First-principles data

1. In9Ni13 [C2/m], neutral V_In defect, Wyck. 2b, frac. coords. 0 0.5 0, In-rich environment: r2SCAN (remark: ends as Ni on In's site beside a vacancy of Ni) unrelaxed formation energy 2.45 eV, change of net moment 0.0 μB
2. CeSrBr6 [C2/c]: HSE06 calculated layer band gap 2.84 eV
3. InMg2PN4 [Pmn21], In_N defect, site 4b, x/a = 0.21, y/b = 0.82, z/c = 0.1: DD-RSH-CAM (remark: further charges may be stable) transition level above valence band (+4/+3) 1.74 eV, transition level below conduction band (+4/+3) 2.16 eV, transition level above valence band (+3/+2) 1.88 eV, transition level below conduction band (+3/+2) 2.02 eV, transition level above valence band (+2/+1) 2.80 eV, transition level below conduction band (+2/+1) 1.10 eV
4. alpha-tin, Sn vacancy hopping, path: the easiest: r2SCAN on a learned potential's paths migration barrier 0.09 eV
5. Li2PdO2 [Immm]: r2SCAN with HSE06 band edges (remark: only lower bounds) p type limit above valence band -0.38 eV, n type limit below conduction band 1.24 eV
6. C40 tantalum digermanide, (11-21) surface plane, TaGe2 termination above TaGe2 and TaGe2: r2SCAN outer atoms move out from slab middle (Ge) 0.01 Å, outer atoms move out from slab middle (Ta) -0.32 Å
7. AlB2-type NbB2 [P6/mmm], (0001) surface, ending in Nb over 2 B: r2SCAN work function 4.50 eV [lab value: NbB2 (P6/mmm): work function = 3.65 eV (probably effective work function, thermionic emission)]
8. GaSr3N3 [P63/m], Ga_i defect: r2SCAN with HSE06 band edges (remark: further charges may be stable) transition level above valence band (+3/+2) 0.20 eV, transition level below conduction band (+3/+2) 1.22 eV, transition level above valence band (+2/+1) 0.41 eV, transition level below conduction band (+2/+1) 1.01 eV, transition level above valence band (+1/0) 1.41 eV, transition level below conduction band (+1/0) 0.02 eV
9. zinc oxide, Na_Zn-Si_Zn pair: HSE06 net spin moment (charge +1) 0 μB
10. low-temperature Ru2Ge3, (110) surface plane, Ge termination above Ge and 2 Ru, from the bulk band edges: HSE06 electron affinity 3.53 eV
11. BiYCaSrO6 [P-1], (100) surface plane, O termination above O, O and Ca2YBi, from the bulk band edges: r2SCAN ionization potential 6.24 eV
12. tetragonal zinc diphosphide, C_P defect, site 8b, x/a = 0.01, y/b = 0.02, z/c = 0.37: r2SCAN with HSE06 band edges zero phonon line (electron capture at charge 0) 1.61 eV, relaxation energy (electron capture at charge 0) 0.16 eV, mean phonon energy (electron capture at charge 0) 49 meV, lower bound on the Huang Rhys factor (electron capture at charge 0) 3.2, classical barrier to nonradiative capture (electron capture at charge 0) 3.40 eV, emission peak if radiative (electron capture at charge 0) 1.45 eV